DFT results

Calculations on Fe2Co3Ni3 (P4mm) with DFT-PBEsol yield a formation energy per atom of -0.04 eV per atom.

With DFT-PBE, we obtain for Te replacing P (Te_P) (next to 3 Cd and 1 Sn) in CdSnP2 (R3m) (25% Te doping) an electronic DOS in a window of about ±0.4 eV centered on the Fermi energy of 0.271 states/eV per atom.

Calculations on the (110) surface of Sc2ZnPb (P4/mmm) (9.8 Å film) with PET-OMAD-S (machine-learned potential) yield a surface formation energy of 0.95 J/m².

Calculations on a neutral Zr monovacancy (V_Zr) in ordered Hf0.5Zr0.5C (P4/mmm) (32 atoms per supercell, pure elements as reference) with PET-OMat-S (machine-learned potential) yield a formation energy of 8.77 eV.

With DFT-PBE, we obtain for the (010) surface of Cd3SSeTe (Imm2) (8.9 Å film) a computed lowest direct bandgap of 1.152 eV.

With DFT (LDA), we obtain for an isolated sheet of YCl (R-3m) (1 monolayer) (remark: doubtful: it includes the strain energy of another functional's geometry) a formation energy per atom of -1.60 eV per atom.

With DFT-PBEsol, we obtain for a (110) slab of TiN (7.5 Å thin film) an electronic DOS in a window of about ±0.2 eV centered on the Fermi energy of 0.502 states/eV per atom.

With DFT-PBE, we obtain for Mo6AlPt (Pm-3) a cell volume per atom of 15.5 A^3/atom.

Calculations on a (110) surface slab of TiZn (thickness ≈ 9 Å) with DFT-PBEsol yield a cell length a of 3.100 angstrom, a cell length b of 4.384 angstrom, a mean nearest-neighbor separation of 2.690 angstrom and a geometric thickness (center to center of the outermost atoms) of 7.025 angstrom.

Calculations on MoSe2 (P2_1/m) with MACE-MPA-0+D3(BJ) (machine-learned potential) yield a cell volume per atom of 20.2 A^3/atom.

With DFT-PBE, we obtain for a neutral Sn monovacancy (V_Sn) (site 1 of 2) in ordered Sn0.75Ge0.25O2 (Immm) (24-atom host supercell) a total spin magnetic moment of the cell of 3.999 Bohr magnetons and a highest spin moment of any atom of 0.375 Bohr magnetons.

Calculations on Bi substituting for Pt in a sheet of PtSe2 (8.33% Bi) with GFN1-xTB (tight binding) yield an electronic DOS in a window of about ±0.4 eV centered on the Fermi energy of 0.177 states/eV per atom.